Computed values

DyTi₂In₄ (space group I4/mmm, #139)
functional: PET-OMat-S (machine-learned potential)
energy of formation: -0.3 eV per atom

K₂SBr₆ (space group Fm3̄m, #225)
functional: PBEsol+D3(BJ)
mean electron mass: 0.23 electron masses

ordered ZnS₀.₅Se₀.₂₅Te₀.₂₅ (space group Pm, #6), Cl_S (site 1 of 2), 1-in-8 substitution, -2.4% biaxial epitaxial strain on (001), i.e. {10-10} referred to the hexagonal parent cell
functional: r²SCAN
remark: doubtful: it includes the strain energy of another functional's geometry
substitution energy: 1.5 eV

NpS2 (space group P4/nmm), As substituting for S (8-fold site), 1 in 16
functional: SevenNet-l3i5 (machine-learned potential)
substitution energy: -0.4 eV

Hf₂ZnC (space group R3̄m, #166), (112̄0) surface plane, 6.5 Å thick film
functional: GGA-PBEsol
density of states within about 0.2 eV of the Fermi level: 0.760 states/eV per atom

Sr₄Au₂N (space group I4/mmm, #139), (100) surface plane, 7.6 Å thick film
functional: GGA-PBEsol
mean distance to the nearest neighbour: 2.685 Å
distance between the film's outermost nuclei: 5.597 Å
shortest distance between two atoms: 2.494 Å

rhombohedral Bi (space group R3̄m, #166), Pb_Bi, sublattice concentration 1/32
functional: PET-MAD-S 1.6 (machine-learned potential)
substitution energy: 0.2 eV

La₄CSe₃ (space group P2/c, #13), (010) surface plane, 8.4 Å thick film
functional: HSE06
remark: doubtful: it includes the strain energy of another functional's geometry
surface energy: 0.7 J/m²